First-principles data

r²SCAN+U gives CuTi2O10P2 (P21/c) an integrated intensity of the strongest infrared band of 3424 km/mol per formula unit, a volume-normalized sum of all IR mode intensities of 119.43 km/mol per Å³, a strongest IR peak intensity normalized to the sum of all IR intensities of 17 % and a highest Γ-point phonon frequency without LO–TO splitting of 1137 cm^-1.
DFT-r2SCAN gives CdAg2O4 (I41/amd) a minimum frequency of the Γ-point optical and cell-doubling zone-boundary phonons (r2SCAN) of 21 cm^-1.
DFT-r2SCAN gives Nd2LiS3 (C2/m) a 633 nm reflectivity contrast between light polarizations of 4 points, a mean interband contribution to Im ε between 800 and 2500 nm of 1.2, an average C_abs/V of a small sphere in water (λ = 700–1350 nm) of 28.6 μm² per μm³ and an average C_abs/V of a small sphere in water (λ = 400–700 nm) of 4.3 μm² per μm³.
DFT-r2SCAN gives a (331)-oriented W2Zr surface (Fd-3m) an electron work function of 3.7 eV.
PBEsol, with independent particles predicts that Ni4Zr3As4 (Pm) (gap: HSE06, wavelength: 248, period: 100, width: 30, height: 150) has a thin-film refractive index (n) at λ = 248 nm of 2.32 and a film extinction coefficient at 248 nm of 2.25.
DFT-r2SCAN predicts that SnGaInO5 (P2/m) has a net magnetization of 0.0 μB/atom.
In the lab, Ca5Ga2Sb6 (Pbam) shows a shear modulus of 23.5 GPa (speed of sound). r²SCAN+rVV10 gives Ca5Ga2Sb6 (Pbam) a modulus of rigidity of 27 GPa and an E of 67 GPa.
r²SCAN+U predicts that SrSCl (Immm) has an average volume per atom of 28 Å³/atom.
r²SCAN+rVV10 gives LaNb7O12 (P21/c) a bulk elastic modulus of 187 GPa.
DFT-HSE06 gives InEr2H2 (I4/mmm) (remark: 4f levels left out) a calculated energy band gap of 0.0 eV.
DFT-r2SCAN predicts that Pd8Ge2Si (C2/m) has a bulk elastic modulus of 166 GPa.
r²SCAN+rVV10 gives SiTe (Cmc21) a lattice thermal conductivity along the most conductive direction at 300 K (dispersion-corrected r2SCAN) of 13.8 W/(m K).
linear response in r²SCAN predicts that CsCl-type RuZr has an electron-phonon coupling constant of 0.16.
DFT-r2SCAN predicts that ordered Zr0.5Ti0.5N (R-3m) has a modulus of rigidity of 167 GPa and an E of 415 GPa.
DFT-r2SCAN predicts that ZrNiAl (P-62m) has a crystallographic density D_x of 6.18 g/cm^3, an E_compound − E_competing phases of -60 meV per atom, a cohesive energy of the solid of 5.32 eV per atom and a density of states at the Fermi level of 0.35 per eV per atom.
r²SCAN+U gives Cu3SrO4 (Cmmm) a site magnetic moment (max.) of 0.63 Bohr magnetons and a saturation magnetic polarisation J_s of 0.00 T.